With r²SCAN, we obtain for N on O's site in amorphous In-Ga oxide (In:Ga = 3:1) (at an O site originally bonded to Ga at 1.93 Å, Ga at 1.93 Å, In at 2.13 Å, Fermi level at the conduction band minimum, against ½N2 and ½O2) (remark: a learned potential made the glass; not checked against measurements, and a related check on crystals missed; a single hole may be bound too weakly; one site in one model) a defect formation energy, q = 0 of 4.46 eV.
With r²SCAN+rVV10, we obtain for a single O adatom on Cu(100) (remark: this method missed its lab check on barriers) a surface migration energy by the hopping mechanism, easiest direction of 0.927 eV.
Calculations on the gas-phase dissociative electron attachment e⁻ + Ta(SH)5 → Ta(SH)4⁻ + SH with PBE0-D3(BJ)//ωB97X-D3(BJ) (remark: not checked against measurements; a ground state's spin is unsure) yield a minimum energy thermochemically required for the reaction at 0 K of 1.14 eV.
With PBEsol ΔSCF on r²SCAN geometries, we obtain for a Si atom (bonded to 4 O at 1.61 to 1.65 Å; 2.7 Å into the amorphous SiO2 from the electrode's outer plane) in a stack of Ru(0001)/a-SiO2/Ru(0001) stack with 1.1 extra O atoms per nm² (remark: atoms' shifts narrowly missed their lab check; one small model of the interface; the oxide's binding energies are probably too high) a Fermi-level-referenced Si 2p binding energy (calibrated with one measured line) of 101.88 eV.
Calculations on the etch step CHF3(g) → CHF2 (on 1 Ge) + F (on 1 Ge) (CHF3 breaking its C-F bond) on p(2×2) asymmetric-dimer reconstruction of bare Ge(100) (periodic surface cell, 1.28 nm² in area) with RPBE//r²SCAN+rVV10 (remark: not checked against measurements) yield a forward activation barrier starting from the adsorbed reactant of 1.21 eV, an apparent activation barrier relative to the separated reactants of 1.39 eV, an activation barrier in the reverse direction of 2.13 eV and an Ea,overall (largest rise from any state to a later one) of 1.39 eV.
Calculations on the sublimation Al2(C4H11N2)2(Me)4(s) → Al2(C4H11N2)2(Me)4(g) (C4H11N2 has SMILES CC(C)(C)N[NH-]) (molecular crystal, space group Pca21, 4 formula units per primitive cell, hypothetical packing copied from the Ga analogue, an ordered model of a disordered crystal) with PBE0-D4//rev-vdW-DF2 (remark: the same calculation in rev-vdW-DF2 missed its lab check on differences between like compounds) yield an electronic sublimation energy (no vibrational corrections) of 100.5 kJ mol⁻¹, a ΔH_sub(298 K) estimated as ΔE_static − 2RT of 95.5 kJ mol⁻¹ and a D4 vdW part of the vibrationless sublimation energy of 116.4 kJ mol⁻¹.
Calculations on the gas-phase reaction [ZnCl(NH2)]2 → 2 ZnCl(NH2) with ωB97M-V//PBE0-D3(BJ) (remark: not checked against measurements) yield a heat of dissociation at 298 K of 162.1 kJ mol⁻¹, a Gibbs energy change on reaction at 298 K and 1 bar of 107 kJ mol⁻¹, a Gibbs energy change on reaction at 500 K and 1 bar of 67 kJ mol⁻¹ and a Gibbs energy change on reaction at 700 K and 1 bar of 28 kJ mol⁻¹.
Calculations on germanium-site silver in tetragonal germanium oxide (ground-state configuration in each charge state) with DD-r²SCAN (remark: not checked against measurements) yield a minimum eigenvalue of the elastic dipole tensor P(q = +1), electron chemical potential at the VBM (positive for a defect that expands the host) of 5.7 eV, an elastic dipole P_mid (intermediate eigenvalue, positive for outward expansion of the crystal), charge +1, EF = VBM of 9.1 eV and a highest elastic dipole principal value for the defect with charge +1, Fermi level at the top of the valence band (expansion positive) of 13.1 eV.